First-principles data

Within r²SCAN, Ca(HF2)2 (Fddd) is found to have an elastic stiffness constant C44 of 23.0 GPa, an elastic stiffness constant C55 of 15.1 GPa and an elastic stiffness constant C66 of 47.0 GPa.
YbNiSn (#62) was studied in r²SCAN, where its elastic stiffness constant C44 equals 37.6 GPa, its elastic stiffness constant C55 equals 26.8 GPa and its elastic stiffness constant C66 equals 39.0 GPa.
Within r²SCAN, Y2MnGe3 (#25) is found to have an elastic stiffness constant C11 of 121 GPa, an elastic stiffness constant C12 of 38.1 GPa, an elastic stiffness constant C13 of 36.8 GPa, an elastic stiffness constant C22 of 133 GPa, an elastic stiffness constant C23 of 83.5 GPa and an elastic stiffness constant C33 of 167 GPa.
BaZnGeSe4 (#40) was studied in r2SCAN+rVV10, where its elastic stiffness constant C44 equals 20.7 GPa, its elastic stiffness constant C55 equals 13.0 GPa and its elastic stiffness constant C66 equals 15.2 GPa.
Within r²SCAN, Ca2IrSn2 (#12) is found to have an elastic stiffness constant C44 of 32.0 GPa, an elastic stiffness constant C55 of 31.7 GPa, an elastic stiffness constant C66 of 24.7 GPa, an elastic stiffness constant C15 of 0.6 GPa, an elastic stiffness constant C25 of 5.6 GPa and an elastic stiffness constant C35 of 2.1 GPa.
Within r²SCAN, WP4 (C2/c) is found to have an elastic stiffness constant C11 of 325 GPa, an elastic stiffness constant C12 of 121 GPa, an elastic stiffness constant C13 of 53.6 GPa, an elastic stiffness constant C22 of 321 GPa, an elastic stiffness constant C23 of 43.3 GPa and an elastic stiffness constant C33 of 306 GPa.
Within r2SCAN+U, Sr4FeRuO8 (#65) is found to have an elastic stiffness constant C44 of 66.4 GPa, an elastic stiffness constant C55 of 84.2 GPa and an elastic stiffness constant C66 of 67.9 GPa.
Within r²SCAN, MgZn3Al2 (#15) is found to have an elastic stiffness constant C46 of -12.2 GPa.